Simulation summary

Calculations on the 121Sb Mössbauer resonance in MnLi3Sb4O12 (P1) with r2SCAN yield a mean isomer shift against InSb of 5.22 mm/s.

With r2SCAN, we obtain for the 121Sb Mössbauer resonance in Ni2Sb3Te (Pm) a mean isomer shift against InSb of -1.30 mm/s.

Calculations on the 121Sb Mössbauer spectrum of Sb4As2Se3 (C2/m) with r²SCAN+rVV10 yield a mean isomer shift against InSb of -5.40 mm/s.

Calculations on the 121Sb Mössbauer resonance in Li3Sb11S18 (P1) with r²SCAN+rVV10 yield a mean isomer shift against InSb of -5.82 mm/s.